Relaxed structures from a DFT study of the reaction SbH* → Sb* + H* (decomposition of an adsorbed fragment; the group's H moves to a surface Ge atom that is bonded to its site) bridging neighbouring atoms of two dimers in one row (Ge and Ge) on otherwise clean Si(001)-2×1, with its top layer of Ge

They can include metastable forms, forms that only their symmetry keeps from distorting, and reference structures, such as a clean host or a free molecule. Many lattices were held, and may come from another functional. Learned potentials proposed many of the starting structures, and made any amorphous part.

A slab (16 Ge, 33 H, 1 Sb and 96 Si atoms), relaxed in r2SCAN+rVV10 with the first 64 atoms held:
146
Lattice="15.3748 0 0 0 15.3748 0 0 0 25" pbc="T T F"
H 1.922 0.789 6
H 5.766 0.789 6
H 9.609 0.789 6
H 13.453 0.789 6
H 1.922 3.055 6
H 5.766 3.055 6
H 9.609 3.055 6
H 13.453 3.055 6
H 1.922 4.633 6
H 5.766 4.633 6
H 9.609 4.633 6
H 13.453 4.633 6
H 1.922 6.899 6
H 5.766 6.899 6
H 9.609 6.899 6
H 13.453 6.899 6
H 1.922 8.476 6
H 5.766 8.476 6
H 9.609 8.476 6
H 13.453 8.476 6
H 1.922 10.742 6
H 5.766 10.742 6
H 9.609 10.742 6
H 13.453 10.742 6
H 1.922 12.32 6
H 5.766 12.32 6
H 9.609 12.32 6
H 13.453 12.32 6
H 1.922 14.586 6
H 5.766 14.586 6
H 9.609 14.586 6
H 13.453 14.586 6
Si 1.922 1.922 6.968
Si 5.766 1.922 6.968
Si 9.609 1.922 6.968
Si 13.453 1.922 6.968
Si 1.922 5.766 6.968
Si 5.766 5.766 6.968
Si 9.609 5.766 6.968
Si 13.453 5.766 6.968
Si 1.922 9.609 6.968
Si 5.766 9.609 6.968
Si 9.609 9.609 6.968
Si 13.453 9.609 6.968
Si 1.922 13.453 6.968
Si 5.766 13.453 6.968
Si 9.609 13.453 6.968
Si 13.453 13.453 6.968
Si 0 1.922 8.327
Si 3.844 1.922 8.327
Si 7.687 1.922 8.327
Si 11.531 1.922 8.327
Si 0 5.766 8.327
Si 3.844 5.766 8.327
Si 7.687 5.766 8.327
Si 11.531 5.766 8.327
Si 0 9.609 8.327
Si 3.844 9.609 8.327
Si 7.687 9.609 8.327
Si 11.531 9.609 8.327
Si 0 13.453 8.327
Si 3.844 13.453 8.327
Si 7.687 13.453 8.327
Si 11.531 13.453 8.327
Si 3.87 -0.001 9.69
Si 7.645 -0.001 9.689
Si 15.332 0.002 9.678
Si 3.902 3.847 9.688
Si 7.684 3.843 9.689
Si 11.575 3.847 9.695
Si 15.358 3.844 9.686
Si 3.845 7.68 9.671
Si 7.648 7.687 9.677
Si 11.555 7.686 9.682
Si 15.327 7.684 9.676
Si 3.872 11.542 9.663
Si 7.673 11.531 9.677
Si 11.567 11.528 9.69
Si 15.351 11.532 9.679
Si 11.543 15.372 9.685
Si 1.906 0.003 10.958
Si 1.947 3.847 10.958
Si 9.628 3.847 10.993
Si 1.898 7.686 10.96
Si 9.593 7.659 10.964
Si 1.934 11.535 10.953
Si 9.614 11.505 10.986
Si 9.589 15.356 10.979
Si 5.758 0.004 11.134
Si 13.438 0.009 11.105
Si 5.804 3.852 11.125
Si 13.475 3.852 11.126
Si 5.737 7.668 11.077
Si 13.445 7.675 11.112
Si 13.469 11.526 11.114
Si 5.765 11.571 11.068
Si 1.928 1.925 12.292
Si 9.614 1.907 12.311
Si 1.924 5.765 12.297
Si 9.656 5.77 12.333
Si 1.932 9.615 12.287
Si 9.732 9.562 12.297
Si 9.573 13.428 12.314
Si 1.923 13.454 12.288
Si 5.696 9.624 12.38
Si 5.779 1.934 12.527
Si 13.456 1.921 12.511
Si 5.772 5.784 12.523
Si 13.431 5.765 12.529
Si 13.476 9.6 12.495
Si 5.775 13.45 12.531
Si 13.475 13.462 12.487
Si 7.715 9.663 13.547
Si 11.47 13.424 13.738
Si 0.079 1.799 13.781
Si 7.776 1.82 13.808
Si 3.775 2.057 13.788
Si 11.468 2.06 13.803
Si 3.774 5.64 13.788
Si 11.452 5.795 13.831
Si 0.069 5.9 13.78
Si 7.771 5.865 13.821
Si 0.088 9.478 13.775
Si 11.515 9.467 13.797
Si 3.786 9.742 13.77
Si 3.768 13.327 13.78
Si 0.08 13.583 13.784
Si 7.767 13.557 13.838
Ge 2.91 0.005 14.593
Ge 10.555 0.046 14.635
Ge 8.721 3.843 14.643
Ge 0.935 3.853 14.594
Ge 2.924 7.695 14.591
Ge 0.944 11.529 14.59
Ge 8.731 7.777 14.971
Ge 8.459 11.527 14.951
Ge 10.943 11.459 14.982
Ge 0.527 0.005 15.395
Ge 8.176 0.013 15.427
Ge 3.32 3.848 15.403
Ge 11.093 3.901 15.363
Ge 0.535 7.692 15.397
Ge 11.21 7.659 15.398
Ge 3.338 11.529 15.391
Sb 7.105 9.538 16.104
H 11.419 11.521 16.442

A slab (16 Ge, 33 H, 1 Sb and 96 Si atoms), relaxed in r2SCAN+rVV10 with the first 64 atoms held:
146
Lattice="15.3748 0 0 0 15.3748 0 0 0 25" pbc="T T F"
H 1.922 0.789 6
H 5.766 0.789 6
H 9.609 0.789 6
H 13.453 0.789 6
H 1.922 3.055 6
H 5.766 3.055 6
H 9.609 3.055 6
H 13.453 3.055 6
H 1.922 4.633 6
H 5.766 4.633 6
H 9.609 4.633 6
H 13.453 4.633 6
H 1.922 6.899 6
H 5.766 6.899 6
H 9.609 6.899 6
H 13.453 6.899 6
H 1.922 8.476 6
H 5.766 8.476 6
H 9.609 8.476 6
H 13.453 8.476 6
H 1.922 10.742 6
H 5.766 10.742 6
H 9.609 10.742 6
H 13.453 10.742 6
H 1.922 12.32 6
H 5.766 12.32 6
H 9.609 12.32 6
H 13.453 12.32 6
H 1.922 14.586 6
H 5.766 14.586 6
H 9.609 14.586 6
H 13.453 14.586 6
Si 1.922 1.922 6.968
Si 5.766 1.922 6.968
Si 9.609 1.922 6.968
Si 13.453 1.922 6.968
Si 1.922 5.766 6.968
Si 5.766 5.766 6.968
Si 9.609 5.766 6.968
Si 13.453 5.766 6.968
Si 1.922 9.609 6.968
Si 5.766 9.609 6.968
Si 9.609 9.609 6.968
Si 13.453 9.609 6.968
Si 1.922 13.453 6.968
Si 5.766 13.453 6.968
Si 9.609 13.453 6.968
Si 13.453 13.453 6.968
Si 0 1.922 8.327
Si 3.844 1.922 8.327
Si 7.687 1.922 8.327
Si 11.531 1.922 8.327
Si 0 5.766 8.327
Si 3.844 5.766 8.327
Si 7.687 5.766 8.327
Si 11.531 5.766 8.327
Si 0 9.609 8.327
Si 3.844 9.609 8.327
Si 7.687 9.609 8.327
Si 11.531 9.609 8.327
Si 0 13.453 8.327
Si 3.844 13.453 8.327
Si 7.687 13.453 8.327
Si 11.531 13.453 8.327
Si 7.641 0 9.689
Si 11.546 0.001 9.692
Si 15.334 0.001 9.679
Si 3.884 3.842 9.685
Si 7.663 3.849 9.69
Si 11.578 3.848 9.694
Si 15.367 3.841 9.678
Si 3.83 7.678 9.667
Si 7.635 7.689 9.684
Si 11.549 7.69 9.688
Si 15.331 7.685 9.678
Si 3.87 11.539 9.666
Si 7.667 11.528 9.682
Si 11.59 11.529 9.687
Si 15.371 11.535 9.673
Si 3.867 15.37 9.685
Si 9.585 0.004 10.981
Si 1.937 3.85 10.969
Si 9.621 3.857 10.978
Si 1.894 7.681 10.973
Si 9.585 7.714 10.976
Si 1.937 11.519 10.967
Si 9.631 11.56 10.964
Si 1.908 15.37 10.957
Si 13.441 0.005 11.111
Si 5.78 3.835 11.123
Si 13.486 3.839 11.113
Si 5.716 7.656 11.076
Si 13.441 7.684 11.11
Si 5.76 11.548 11.078
Si 13.496 11.543 11.105
Si 5.753 15.356 11.129
Si 1.922 1.916 12.285
Si 9.609 1.936 12.318
Si 1.938 5.76 12.304
Si 9.596 5.803 12.32
Si 1.952 9.606 12.297
Si 9.701 9.643 12.312
Si 1.929 13.449 12.289
Si 9.596 13.457 12.322
Si 5.636 9.6 12.395
Si 5.751 1.907 12.516
Si 13.474 1.922 12.515
Si 5.683 5.761 12.517
Si 13.503 5.758 12.503
Si 13.539 9.616 12.483
Si 5.771 13.428 12.532
Si 13.483 13.462 12.503
Si 7.662 9.538 13.542
Si 7.741 1.731 13.801
Si 0.093 1.796 13.792
Si 3.758 2.047 13.788
Si 11.473 2.047 13.791
Si 11.496 5.614 13.762
Si 3.712 5.702 13.818
Si 7.694 5.762 13.77
Si 0.105 5.913 13.806
Si 0.126 9.465 13.796
Si 3.739 9.654 13.8
Si 11.571 9.816 13.768
Si 3.77 13.311 13.787
Si 11.482 13.347 13.76
Si 7.776 13.476 13.824
Si 0.096 13.577 13.793
Ge 10.593 0 14.6
Ge 8.635 3.749 14.647
Ge 0.963 3.852 14.59
Ge 10.86 7.725 14.572
Ge 0.977 11.523 14.591
Ge 2.909 15.364 14.591
Ge 8.629 11.477 14.909
Ge 3.145 7.685 15.025
Ge 8.42 7.697 15.007
Ge 0.529 -0.001 15.403
Ge 11.032 3.844 15.408
Ge 3.336 3.853 15.381
Ge 0.594 7.692 15.421
Ge 3.366 11.502 15.371
Ge 11.112 11.563 15.404
Ge 8.215 15.313 15.408
Sb 7.059 9.701 16.102
H 3.844 7.691 16.405
